Computed values

[DFT-r2SCAN] Na2BiSbO6 [P21/c]: mean atomic volume = 12.1 Å3/atom
[DFT-HSE06] CsNd2CuSe3S [Cmcm] (remark: 4f moments left out): net spin moment = 0.00 Bohr magnetons per atom
[DFT-r2SCAN] Hf6(CN2)C2N3 [P-3m1]: mean atomic volume = 11.9 Å3/atom
[DFT-HSE06] LiCaLuMg3N4 [Pm]: calculated band gap Eg = 3.32 eV
[r2SCAN+U] ScTi3O8 [P-1] (remark: the magnetic order is undecided): net spin moment = 0.08 Bohr magnetons per atom
[DFT-r2SCAN] CuCr2N3 [R-3m]: net spin moment = 0.67 Bohr magnetons per atom
[DFT-r2SCAN] Sc2GeO5(101) [P-1]: specific surface energy = 1.20 J m-2
[r2SCAN+rVV10] Na3LuBi2Te6 [C2/m]: compression modulus = 33 GPa
[DFT-HSE06] Sr2SnO4 [P42/ncm]: mean atomic volume = 14.8 Å3/atom
[DFT-r2SCAN] NbSb3O8 [P-1]: formation energy per atom = -1.89 eV/atom
[r2SCAN+rVV10] In3Te2 [R-3m]: mean atomic volume = 30.3 Å3/atom
[DFT-r2SCAN] Ca15Ge8SiO32 [P1]: density ρ = 3.55 g/cm3, energy relative to competing phases = 31 meV/atom, energy of cohesion = 5.58 eV/atom
[DFT-r2SCAN] Rh5Ge3(0001) [P-3m1], another cut: specific surface energy = 1.40 J m-2
[DFT-r2SCAN] Ba8Au9Bi9(10-10) [P63mc]: specific surface energy = 0.54 J m-2
[DFT-r2SCAN] KLiSi10O21 [P2/c]: density ρ = 2.49 g/cm3, energy relative to competing phases = 39 meV/atom, energy of cohesion = 6.22 eV/atom
[DFT-r2SCAN] Dy15AsO24(010) [P1]: specific surface energy = 1.10 J m-2
[RPBE] MnCo [P4/nmm], (001) surface: hydrogen adsorption energy calculated with the RPBE functional = -0.17 eV
[the study of doping limits (r2SCAN+rVV10, against HSE06's band edges)] CdSc2Te4 [Fd-3m]: p-type doping limit above the VBM = -0.40 eV, n-type Fermi-level limit below EC = -0.64 eV
[DFT-r2SCAN] Nb2S3 [P-31m]: compression modulus = 58 GPa
[DFT-r2SCAN] BaSrO2 [R-3m]: formation energy per atom = -2.85 eV/atom
[r2SCAN+rVV10] La3IrC4 [C2/m]: formation energy per atom = -0.44 eV/atom
[DFT-r2SCAN] TaTc24Ge4 [I-43m], (211) surface: specific surface energy = 2.59 J m-2
[DFT-r2SCAN] Cd2Cr3IrS8 [Pmma]: mean atomic volume = 19.3 Å3/atom
[DFT-r2SCAN] GeSi [P3112]: density ρ = 3.62 g/cm3, energy relative to competing phases = 67 meV/atom, energy of cohesion = 4.21 eV/atom